[r²SCAN+rVV10] (11-20)-oriented O3-type sodium thiochromite surface, 8.8 Å film (remark: doubtful: it includes the strain energy of another functional's geometry): surface energy = 1.12 J/m2
[PET-OMat-S (machine-learned potential)] Al3PAs2 (I-4m2), (100) surface, 3.9 Å film: surface energy = 0.61 J/m2
[DFT-PBEsol] (100)-oriented Mo2 Ta2 W1 surface (#12), 19.4 Å film: surface energy = 3.22 J/m2
[PET-MAD-S 1.6 (machine-learned potential)] (0001)-oriented Co3 Si1 surface (#194), 3.9 Å film: surface energy = 2.42 J/m2
[SCAN] (111)-oriented fcc scandium surface, 8.1 Å film (remark: doubtful: it includes the strain energy of another functional's geometry): surface energy = 1.30 J/m2
[PW91] α-quartz SiO2 (P3121), (0001) surface, 11.0 Å film (remark: doubtful: it includes the strain energy of another functional's geometry): surface energy = 2.17 J/m2; vs expt.: SiO2 (quartz, P3121): mean surface energy = 0.78 J/m² (powder)
[DFT-PBEsol] HfPdSi (Pnma), (001) surface, 11.3 Å film: surface energy = 2.62 J/m2
[MACE-MPA-0+D3(BJ) (machine-learned potential)] (001)-oriented Cd2 I1 P3 surface (#15), 11.1 Å film: surface energy = 0.74 J/m2